* an O vacancy holding two H in amorphous In-Ga-Zn oxide (In:Ga:Zn = 2:1:3): r2SCAN (remark: a learned potential made the glass; not checked against measurements; the RPA puts such levels lower in energy) standard deviation of the ε(+2/0) transition level across defect sites 0.18 eV, σ[ε(+2/0)] over sites, any downhill hops included for each charge state 0.19 eV
* interstitial hydrogen in amorphous indium gallium zinc oxide (In:Ga:Zn = 3:2:1): HISS (remark: a learned potential made the glass; not checked against measurements) standard deviation across defect sites of the +1/-1 thermodynamic transition level (non-hydride configurations excluded at charge -1) 0.17 eV
* single H trapped at an O vacancy in amorphous In–Zn–O with an In:Zn cation ratio of 1:2: HSE06 (remark: a learned potential made the glass; not checked against measurements; the RPA puts such levels lower in energy; some of its traps are shallow in r2SCAN, and may ionise in a larger cell) standard deviation of the ε(+1/-1) transition level across defect sites 0.26 eV, σ[ε(+1/-1)] over sites, any downhill hops included for each charge state 0.24 eV
* interstitial O in amorphous In-Zn oxide (In:Zn = 1:5): r2SCAN (remark: a learned potential made the glass; not checked against measurements, and a related check on crystals missed) standard deviation of the ε(0/-2) transition level across defect sites 0.21 eV, std. dev. among sites of the 0/-2 transition energy level w.r.t. the VBM 0.16 eV
* an O vacancy holding one H in amorphous In-Ga-Zn oxide (In:Ga:Zn = 3:1:1): HSE06 (remark: a learned potential made the glass; not checked against measurements; the RPA puts such levels lower in energy; leaves out sites that trap nothing; some of its traps are shallow in r2SCAN, and may ionise in a larger cell) standard deviation of the ε(+1/-1) transition level across defect sites 0.34 eV, σ[ε(+1/-1)] over sites, any downhill hops included for each charge state 0.30 eV
* an O vacancy in amorphous In-Ga-Zn oxide (In:Ga:Zn = 2:1:1): HISS (remark: a learned potential made the glass; not checked against measurements; some of its traps are shallow in r2SCAN, and may ionise in a larger cell) standard deviation of the ε(+2/0) transition level across defect sites 0.38 eV, σ[ε(+2/0)] over sites, any downhill hops included for each charge state 0.36 eV, site-to-site spread (SD) of the +2/0 CTL, both charge states held at one site 0.35 eV
* two H sitting in one O vacancy of amorphous In-Zn oxide having In:Zn = 1:1: HISS (remark: a learned potential made the glass; not checked against measurements) standard deviation of the ε(+2/0) transition level across defect sites 0.25 eV, σ[ε(+2/0)] over sites, any downhill hops included for each charge state 0.38 eV
* interstitial hydrogen in amorphous indium gallium zinc oxide (In:Ga:Zn = 3:1:2): HISS (remark: a learned potential made the glass; not checked against measurements; some of its traps are shallow in r2SCAN, and may ionise in a larger cell) standard deviation of the ε(+1/-1) transition level across defect sites 0.25 eV, σ[ε(+1/-1)] over sites, any downhill hops included for each charge state 0.24 eV
* V_O-2H complex in a-InGaZnO with In:Ga:Zn = 1:2:1: HSE06 (relaxed in HSE06) (remark: a learned potential made the glass; not checked against measurements; the RPA puts such levels lower in energy) standard deviation of the ε(+2/0) transition level across defect sites 0.18 eV, σ[ε(+2/0)] over sites, any downhill hops included for each charge state 0.22 eV
* oxygen interstitial defect in a-In-Ga-O, In/Ga = 2/1: HSE06 (relaxed in HSE06) (remark: a learned potential made the glass; not checked against measurements, and a related check on crystals missed) standard deviation of the ε(0/-2) transition level across defect sites 0.21 eV, standard deviation of the ε(0/-1) transition level across defect sites 0.36 eV, standard deviation of the ε(-1/-2) transition level across defect sites 0.16 eV, std. dev. among sites of the 0/-2 transition energy level w.r.t. the VBM 0.22 eV, std. dev. among sites of the 0/-1 transition energy level w.r.t. the VBM 0.35 eV, std. dev. among sites of the -1/-2 transition energy level w.r.t. the VBM 0.21 eV
* interstitial O in amorphous In-Zn oxide (In:Zn = 2:1): HISS (remark: a learned potential made the glass; not checked against measurements, and a related check on crystals missed) standard deviation of the ε(0/-2) transition level across defect sites 0.18 eV, std. dev. among sites of the 0/-2 transition energy level w.r.t. the VBM 0.18 eV
* vacancy–hydrogen complex with two H in one V_O in low-density amorphous InGaZnO<sub>4</sub> (4.75 g/cm³): HISS (remark: a learned potential made the glass; not checked against measurements) standard deviation of the ε(+2/0) transition level across defect sites 0.27 eV, σ[ε(+2/0)] over sites, any downhill hops included for each charge state 0.20 eV
* O-site F dopant in amorphous InGaZnO (In/Ga/Zn = 1/1/4): HSE06 (remark: a learned potential made the glass; not checked against measurements; some of its traps are shallow in r2SCAN, and may ionise in a larger cell) standard deviation of the ε(+1/-1) transition level across defect sites 0.27 eV
* interstitial O in amorphous In-Ga-Zn oxide (In:Ga:Zn = 4:1:1): r2SCAN (remark: a learned potential made the glass; not checked against measurements, and a related check on crystals missed) standard deviation of the ε(0/-2) transition level across defect sites 0.24 eV, std. dev. among sites of the 0/-2 transition energy level w.r.t. the VBM 0.23 eV
* O vacancy occupied by a single H atom in amorphous In-Ga-Zn-O (In:Ga:Zn = 1:3:2): r2SCAN (remark: a learned potential made the glass; not checked against measurements; the RPA puts such levels lower in energy; some of its traps are shallow in r2SCAN, and may ionise in a larger cell) standard deviation of the ε(+1/-1) transition level across defect sites 0.31 eV, σ[ε(+1/-1)] over sites, any downhill hops included for each charge state 0.27 eV
* interstitial hydrogen in amorphous indium gallium zinc oxide (In:Ga:Zn = 2:3:1): DD-PBE0 (remark: a learned potential made the glass; not checked against measurements) standard deviation across defect sites of the +1/-1 thermodynamic transition level (non-hydride configurations excluded at charge -1) 0.24 eV
* interstitial hydrogen in amorphous indium gallium zinc oxide (In:Ga:Zn = 1:4:1): DD-PBE0 (remark: a learned potential made the glass; not checked against measurements; some of its traps are shallow in r2SCAN, and may ionise in a larger cell) standard deviation of the ε(+1/-1) transition level across defect sites 0.18 eV, σ[ε(+1/-1)] over sites, any downhill hops included for each charge state 0.17 eV
* O vacancy occupied by a single H atom in amorphous In-Ga-Zn-O (In:Ga:Zn = 1:3:6): r2SCAN (remark: a learned potential made the glass; not checked against measurements; the RPA puts such levels lower in energy; some of its traps are shallow in r2SCAN, and may ionise in a larger cell) standard deviation of the ε(+1/-1) transition level across defect sites 0.19 eV, σ[ε(+1/-1)] over sites, any downhill hops included for each charge state 0.16 eV
* fluorine-on-oxygen substitutional defect in In<sub>2</sub>O<sub>3</sub> (amorphous): r2SCAN (remark: a learned potential made the glass; not checked against measurements; some sites trap no further electrons; some of its traps are shallow in r2SCAN, and may ionise in a larger cell) standard deviation of the ε(+1/-1) transition level across defect sites 0.42 eV
* an O vacancy holding one H in amorphous In-Ga oxide (In:Ga = 3:1): HISS (remark: a learned potential made the glass; not checked against measurements; leaves out sites that trap nothing; some of its traps are shallow in r2SCAN, and may ionise in a larger cell) standard deviation of the ε(+1/-1) transition level across defect sites 0.40 eV, σ[ε(+1/-1)] over sites, any downhill hops included for each charge state 0.42 eV
* interstitial O in amorphous In-Ga oxide (In:Ga = 1:1): r2SCAN (remark: a learned potential made the glass; not checked against measurements, and a related check on crystals missed) standard deviation of the ε(0/-2) transition level across defect sites 0.19 eV, std. dev. among sites of the 0/-2 transition energy level w.r.t. the VBM 0.22 eV
* O-site F dopant in amorphous InGaZnO (In/Ga/Zn = 5/1/3): HSE06 (remark: a learned potential made the glass; not checked against measurements; some sites trap no further electrons; some of its traps are shallow in r2SCAN, and may ionise in a larger cell) standard deviation of the ε(+1/-1) transition level across defect sites 0.31 eV
* interstitial hydrogen in amorphous indium gallium zinc oxide (In:Ga:Zn = 4:2:3): HSE06 (relaxed in HSE06) (remark: a learned potential made the glass; not checked against measurements; the RPA puts such levels lower in energy; some of its traps are shallow in r2SCAN, and may ionise in a larger cell) standard deviation of the ε(+1/-1) transition level across defect sites 0.22 eV, σ[ε(+1/-1)] over sites, any downhill hops included for each charge state 0.21 eV
* single H trapped at an O vacancy in amorphous Ga–Zn–O with an Ga:Zn cation ratio of 5:1: r2SCAN (remark: a learned potential made the glass; not checked against measurements; the RPA puts such levels lower in energy) standard deviation of the ε(+1/-1) transition level across defect sites 0.27 eV, σ[ε(+1/-1)] over sites, any downhill hops included for each charge state 0.23 eV
* hydrogen interstitial defect in a-Ga-Zn-O, Ga/Zn = 2/1: HSE06 (relaxed in HSE06) (remark: a learned potential made the glass; not checked against measurements; the RPA puts such levels lower in energy) standard deviation of the ε(+1/-1) transition level across defect sites 0.19 eV, σ[ε(+1/-1)] over sites, any downhill hops included for each charge state 0.20 eV, standard deviation across defect sites of the +1/-1 thermodynamic transition level (non-hydride configurations excluded at charge -1) 0.21 eV
* an O vacancy holding two H in amorphous Ga-Zn oxide (Ga:Zn = 1:5): HSE06 (remark: a learned potential made the glass; not checked against measurements; the RPA puts such levels lower in energy) standard deviation of the ε(+2/0) transition level across defect sites 0.36 eV, σ[ε(+2/0)] over sites, any downhill hops included for each charge state 0.37 eV
* V_O defect in amorphous Ga-Zn oxide, Ga/Zn = 1/2: DD-PBE0 (remark: a learned potential made the glass; not checked against measurements) standard deviation of the ε(+2/0) transition level across defect sites 0.26 eV, σ[ε(+2/0)] over sites, any downhill hops included for each charge state 0.23 eV, site-to-site spread (SD) of the +2/0 CTL, both charge states held at one site 0.24 eV
* interstitial hydrogen in amorphous indium gallium zinc oxide (In:Ga:Zn = 1:1:2): HSE06 (remark: a learned potential made the glass; not checked against measurements; the RPA puts such levels lower in energy) standard deviation across defect sites of the +1/-1 thermodynamic transition level (non-hydride configurations excluded at charge -1) 0.19 eV
* one N atom replacing one O atom in amorphous In-Ga oxide (In:Ga atomic ratio 1:2): HSE06 (relaxed in HSE06) (remark: a learned potential made the glass; not checked against measurements, and a related check on crystals missed) standard deviation of the ε(+1/-1) transition level across defect sites 0.21 eV, standard deviation of the ε(+1/0) transition level across defect sites 0.47 eV, standard deviation of the ε(0/-1) transition level across defect sites 0.59 eV, std. dev. among sites of the +1/-1 transition energy level w.r.t. the VBM 0.23 eV, std. dev. among sites of the +1/0 transition energy level w.r.t. the VBM 0.50 eV, std. dev. among sites of the 0/-1 transition energy level w.r.t. the VBM 0.57 eV
* interstitial hydrogen in amorphous indium gallium zinc oxide (In:Ga:Zn = 10:1:1): HSE06 (remark: a learned potential made the glass; not checked against measurements; the RPA puts such levels lower in energy; some of its traps are shallow in r2SCAN, and may ionise in a larger cell) standard deviation of the ε(+1/-1) transition level across defect sites 0.26 eV, σ[ε(+1/-1)] over sites, any downhill hops included for each charge state 0.24 eV
* interstitial H in amorphous In-Zn oxide (In:Zn = 5:1): HISS (remark: a learned potential made the glass; not checked against measurements) standard deviation across defect sites of the +1/-1 thermodynamic transition level (non-hydride configurations excluded at charge -1) 0.22 eV
* an O vacancy in amorphous Ga2O3: DD-PBE0 (remark: a learned potential made the glass; not checked against measurements) standard deviation of the ε(+2/0) transition level across defect sites 0.39 eV, σ[ε(+2/0)] over sites, any downhill hops included for each charge state 0.32 eV, site-to-site spread (SD) of the +2/0 CTL, both charge states held at one site 0.36 eV